Computed values

We ran AM05 on Pb3HgSe2Te2 (P3m1) and found that its m_e* is 0.10 m_e.

We ran PBEsol on ordered Mg0.5Cd0.5O (R3m) and found that its m_e* is 0.19 m_e.

We ran r2SCAN+SOC on AgCs2GaF6 (P-3m1) and found that its m_e* is 0.59 m_e.

When AgGaSO5 (C2/c) is calculated with PBEsol, the m_e* is 0.40 m_e.

We ran r2SCAN on In5GaP6 (C222) and found that its m_e* is 0.08 m_e.

When MgZnGe2As4 (I-4) is calculated with PBEsol+D3(BJ), the m_e* is 0.04 m_e.

We ran LDA on CsKLiInCl6 (P3m1) and found that its m_e* is 0.59 m_e.

We ran TASK on KRbIn2As2O (Cm) and found that its m_e* is 0.37 m_e.

When CoNbO3 (R-3) is calculated with r2SCAN+rVV10 (remark: not the ground state), the m_e* is 2.60 m_e.

When Cs2AsF5 (I4mm) is calculated with r2SCAN, the m_e* is 1.53 m_e.

When Ba2ScAsS3O3 (Fmm2) is calculated with LMBJ, the m_e* is 0.69 m_e.

We ran revTPSS on RbCdIrH6 (F-43m) and found that its m_e* is 1.09 m_e.